Computed values

orthorhombic Ni4GeSi (Pmn2_1), neutral Si_Ni (site 4 of 4), 24-atom cell by DFT-PBEsol -> average outward relaxation of the first-neighbor shell around the defect -0.013 Å, maximum host-atom displacement Δr_max 0.304 Å
orthorhombic Si2CGe (Pmm2), neutral V_C (site 3 of 3), 32-atom cell by DFT-PBEsol -> average outward relaxation of the first-neighbor shell around the defect -0.215 Å, maximum host-atom displacement Δr_max 0.330 Å
rhombohedral GeBiSbTe4 (R3m), neutral Te_Ge, 28-atom cell by rVV10 -> average outward relaxation of the first-neighbor shell around the defect 0.334 Å, maximum host-atom displacement Δr_max 0.377 Å
CdIn2Se4 (P-42m), neutral In-on-Cd antisite, 28-atom cell by DFT-PBEsol -> average outward relaxation of the first-neighbor shell around the defect -0.022 Å, maximum host-atom displacement Δr_max 0.042 Å
tetragonal W2MoGeSi5 (I4mm), neutral Mo_Si (site 3 of 5), 36-atom cell by DFT-PBEsol -> average outward relaxation of the first-neighbor shell around the defect 0.030 Å, maximum host-atom displacement Δr_max 0.046 Å
monoclinic Ge2Si3C3Sn2 (Cm), neutral V_Si (site 3 of 3), 30-atom cell by DFT-PBEsol -> average outward relaxation of the first-neighbor shell around the defect -0.427 Å, maximum host-atom displacement Δr_max 0.439 Å
trigonal In2SeS (P-3m1), neutral In_S, under -1.5% of biaxial strain in the (0001) plane, 32-atom cell by PBE+D3(BJ) -> average outward relaxation of the first-neighbor shell around the defect -0.016 Å, maximum host-atom displacement Δr_max 0.197 Å
cubic AuLiZn2 (Fm-3m), neutral Au_Li, 32-atom cell by DFT-PBE -> average outward relaxation of the first-neighbor shell around the defect 0.003 Å, maximum host-atom displacement Δr_max 0.071 Å
trigonal SnSi5C6 (P3m1), neutral V_C (site 1 of 6), 48-atom cell by DFT-PBEsol -> average outward relaxation of the first-neighbor shell around the defect 0.044 Å, maximum host-atom displacement Δr_max 0.090 Å
Ge4Si (C2/m), neutral Ge vacancy (site 1 of 4), 30-atom cell by DFT-PBEsol -> average outward relaxation of the first-neighbor shell around the defect -0.578 Å, maximum host-atom displacement Δr_max 2.083 Å
trigonal Ga2AsSb (P3m1), neutral V_Ga (next to 1 As and 3 Sb), 36-atom cell by DFT-PBE -> average outward relaxation of the first-neighbor shell around the defect -0.360 Å, maximum host-atom displacement Δr_max 0.392 Å
trigonal Al6P5N (P31m), neutral V_P (site 2 of 2), 36-atom cell by DFT-r2SCAN -> average outward relaxation of the first-neighbor shell around the defect -0.143 Å, maximum host-atom displacement Δr_max 0.530 Å
NaYS2 (R-3m), neutral Na-on-Y antisite, 28-atom cell by DFT-r2SCAN -> average outward relaxation of the first-neighbor shell around the defect 0.107 Å, maximum host-atom displacement Δr_max 0.112 Å
hexagonal NbWTe4 (P-6m2), neutral Nb_W, 24-atom cell by rev-vdW-DF2 -> average outward relaxation of the first-neighbor shell around the defect 0.036 Å, maximum host-atom displacement Δr_max 0.042 Å
AgScS2 (R3m), neutral S vacancy (4-fold site), 28-atom cell by DFT-PBE -> average outward relaxation of the first-neighbor shell around the defect -0.422 Å, maximum host-atom displacement Δr_max 1.878 Å
monoclinic Ti4IrNi3Si4 (Pm), neutral V_Ni (site 1 of 3), 24-atom cell by DFT-r2SCAN -> average outward relaxation of the first-neighbor shell around the defect -0.119 Å, maximum host-atom displacement Δr_max 0.135 Å
W2Mo2SeTe7 (Pm), neutral Te vacancy (site 5 of 7), 24-atom cell by r2SCAN+rVV10 -> average outward relaxation of the first-neighbor shell around the defect -0.042 Å, maximum host-atom displacement Δr_max 0.122 Å
Ge3Si3N8 (R3), neutral N vacancy (next to 2 Ge and 1 Si), 28-atom cell by DFT-PBEsol -> average outward relaxation of the first-neighbor shell around the defect -0.101 Å, maximum host-atom displacement Δr_max 0.282 Å
tetragonal Fe2Co3 (I4/mmm), neutral V_Co (14-fold site), 25-atom cell by DFT-PBE -> average outward relaxation of the first-neighbor shell around the defect -0.027 Å, maximum host-atom displacement Δr_max 0.071 Å
rhombohedral HgSnCO (R3m), neutral V_C, 64-atom cell by DFT-r2SCAN -> average outward relaxation of the first-neighbor shell around the defect -0.032 Å, maximum host-atom displacement Δr_max 0.195 Å
tetragonal Ta2NbC3 (I4/mmm), neutral V_Nb, 30-atom cell by DFT-PBEsol -> average outward relaxation of the first-neighbor shell around the defect 0.023 Å, maximum host-atom displacement Δr_max 0.115 Å
triclinic HfSn3S8 (P1), neutral V_S (site 2 of 8), 24-atom cell by PBE+D3(BJ) -> average outward relaxation of the first-neighbor shell around the defect -0.075 Å, maximum host-atom displacement Δr_max 1.196 Å
SiO2 (Ima2), neutral O vacancy (site 1 of 3), 36-atom cell by DFT-PBEsol -> average outward relaxation of the first-neighbor shell around the defect -0.316 Å, maximum host-atom displacement Δr_max 0.539 Å
rhombohedral Li2ZrWO6 (R3), neutral Li_W, 40-atom cell by DFT-PBEsol -> average outward relaxation of the first-neighbor shell around the defect 0.171 Å, maximum host-atom displacement Δr_max 0.322 Å